Calculated properties

Task: estimate the GGA-PBEsol result for NbRuSi (I4mm).
Answer: resistivity at 300 K 41 μΩ cm

Q: What does GGA-PBEsol give for Ti3Si2 (P4/mbm)?
A: The resistivity at 300 K is 30 μΩ cm.

When unstrained Ti (α, hcp, P63/mmc) is measured, the resistivity is 42 μΩ cm (293 K).
Q: What does r²SCAN give for α-titanium (+2% axial strain in the [0001] direction)?
A: The resistivity at 300 K is 45 μΩ cm.

Q: What does r²SCAN give for Ba4Cu (Pm-3m) (constrained to the Ba4Pt lattice) (remark: doubtful)?
A: The resistivity at 300 K is 90 μΩ cm.

Q: What does r²SCAN give for Sc2ZnAl3 (R-3m)?
A: The resistivity at 300 K is 19 μΩ cm.

Q: What does GGA-PBEsol give for Zr6PtIn (Pm-3)?
A: The resistivity at 300 K is 83 μΩ cm.

Task: estimate the r²SCAN result for ScAuCu (Cmcm) (constrained to the ScNiCu lattice).
Answer: resistivity at 300 K 14 μΩ cm

Q: What does GGA-PBEsol give for MgAlB4 (P6/mmm) (2 + 2 superlattice) (remark: doubtful)?
A: The resistivity at 300 K is 4 μΩ cm.